T-phase (P42/nmc) Hf0.5Zr0.5O2 (100) film with 8 layers of metal ions and vacuum on both sides, hkl relative to a 3.6 Å × 3.6 Å × 5.2 Å cell, alternating Hf and Zr cation planes, each surface covered with 5 H2O per 37 Å² cell by r2SCAN+rVV10 (remark: not checked against measurements; some molecules are loosely bound and turn easily; sensitive to the arrangement of H) => mean cation Bader charge in cation layer 7 (counted from the face with the higher vacuum level) 2.68 e, mean cation Bader charge in cation layer 8 (counted from the face with the higher vacuum level) 2.65 e
free-standing (101) slab of polar orthorhombic (Pca21) ZrO2 with 8 cation layers, 1×2 slab, polar c axis, 1 added F⁻ at the positive face and as many F on O sites at the negative face per 74 Å² cell by r2SCAN+rVV10 (remark: not checked against measurements) => mean cation Bader charge in cation layer 7 (counted from the polarization's positive face) 2.68 e, mean cation Bader charge in cation layer 8 (counted from the polarization's positive face) 2.62 e
free-standing (011) slab of polar orthorhombic (Pca21) HfO2 with 8 cation layers, polar axis along c, 4 H2O adsorbed on each surface and 1 H⁺ transferred from the positive to the negative surface per 37 Å² cell by r2SCAN+rVV10 (remark: not checked against measurements) => mean cation Bader charge in cation layer 7 (counted from the polarization's positive face) 2.66 e, mean cation Bader charge in cation layer 8 (counted from the polarization's positive face) 2.66 e